Formula & Method & Remark & Result & measured \\
\hline
a-Sr₀.₇Ga₀.₃O₁.₁₅ gate dielectric on GaN & r²SCAN with hybrid band edges & a learned potential made the glass; this method failed a lab check: barrier for electrons & electron barrier 1.548 eV & - \\
TlAlF₄ (001) covered by VTc (111) & r²SCAN+rVV10 with HSE06 band edges & this method failed a lab check: a barrier's change between two metals on one substrate & electron barrier 1.24 eV; hole barrier 4.03 eV & - \\
4H-SiC (0001̄)–HfMo₂ interface & r²SCAN with HSE06 band edges & this method failed its lab check & electron barrier 1.56 eV; hole barrier 1.57 eV & - \\
AlN (0001)–Sr interface & r²SCAN with HSE06 band edges & this method failed its lab check & electron barrier 1.84 eV; hole barrier 3.77 eV & - \\
ZnO (101̄0) covered by β-W (100) & r²SCAN+rVV10 with HSE06 band edges & this method failed a lab check: a barrier's change between two metals on one substrate & electron barrier 0.07 eV; hole barrier 2.45 eV & W on ZnO: Schottky barrier for electrons 0.49 eV ((0001) face, UV ozone cleaned, air exposed; ideality factor 3.2, I-V) \\
NaYS₂ (101̄4) covered by YSi (111) & r²SCAN+rVV10 with HSE06 band edges & this method failed a lab check: a barrier's change between two metals on one substrate & electron barrier 0.42 eV; hole barrier 2.77 eV & - \\
hexagonal Si₃N₄ (101̄0) covered by RuAl (100) & r²SCAN+rVV10 with HSE06 band edges & this method failed a lab check: a barrier's change between two metals on one substrate & electron barrier 3.20 eV; hole barrier 2.59 eV & - \\
I-4 Ni3P(100) on Pca21 PtGeSe(010) & r²SCAN+rVV10 with HSE06 band edges & this method failed a lab check: a barrier's change between two metals on one substrate & electron barrier 0.21 eV; hole barrier 0.69 eV & - \\
α-Ga₂O₃ (0001)–CoZn₁₃ interface & r²SCAN with HSE06 band edges & this method failed its lab check & electron barrier 1.06 eV; hole barrier 3.56 eV & - \\
In (101) deposited on MgWO₄ (010) & r²SCAN+rVV10 with HSE06 band edges & - & electron barrier 0.66 eV & - \\
ZnO (101̄0)–HfW₂ interface & r²SCAN with HSE06 band edges & this method failed its lab check & electron barrier -0.47 eV; hole barrier 2.97 eV & - \\
LaGe on InGaAs2(001) & r²SCAN with HSE06 band edges & this method failed its lab check & electron barrier -0.14 eV; hole barrier 0.65 eV & - \\
LaPt2 on O-terminated diamond(001) & r²SCAN with HSE06 band edges & this method failed its lab check & electron barrier 4.60 eV; hole barrier 0.69 eV & - \\
YAu on F-terminated diamond(111) & r²SCAN with HSE06 band edges & this method failed its lab check & electron barrier 0.32 eV; hole barrier 4.98 eV & - \\
BaZrO₃ (100) covered by Os (101̄0) & r²SCAN+rVV10 with HSE06 band edges & this method failed a lab check: a barrier's change between two metals on one substrate & electron barrier 2.06 eV; hole barrier 2.62 eV & - \\
β-Ga₂O₃ (100)–LaH₂ interface & r²SCAN with HSE06 band edges & this method failed its lab check & electron barrier -0.01 eV; hole barrier 4.19 eV & - \\
Si (001)–Nb₅Si₃ interface, with Cl segregated at the interface & r²SCAN with HSE06 band edges & this method failed its lab check & electron barrier 0.48 eV; hole barrier 0.64 eV & - \\
cubic GeTe (100) covered by MoSi₂ (001) & r²SCAN+rVV10 with HSE06 band edges & this method failed a lab check: a barrier's change between two metals on one substrate & electron barrier 0.38 eV; hole barrier -0.10 eV & - \\
Ga (010) deposited on AlF₃ (101̄0) & r²SCAN+rVV10 with HSE06 band edges & - & electron barrier 2.24 eV & - \\
CaF₂ (111) covered by Yb (111) & r²SCAN+rVV10 with HSE06 band edges & this method failed a lab check: a barrier's change between two metals on one substrate & electron barrier 1.27 eV; hole barrier 8.23 eV & - \\
V3Pd on BP(001) & r²SCAN with HSE06 band edges & this method failed its lab check & electron barrier 0.92 eV; hole barrier 1.03 eV & - \\
InGaAs₂ (110)–RhSi interface & r²SCAN with HSE06 band edges & this method failed a lab check: a barrier's change between two contacts on one III–V crystal; this method failed a lab check: a barrier's change between two nitrides or other such compounds on Si or Ge & electron barrier 0.06 eV; hole barrier 0.46 eV & - \\
Si (001)–BaSi₆ interface, with Er segregated at the interface & r²SCAN with HSE06 band edges & this method failed its lab check; 4f levels left out & electron barrier 0.15 eV; hole barrier 0.97 eV & - \\
amorphous Al0.9Si0.1O1.55 on InSb & r²SCAN with hybrid band edges & a learned potential made the glass; this method failed its lab check & electron barrier 3.342 eV; hole barrier 4.142 eV & - \\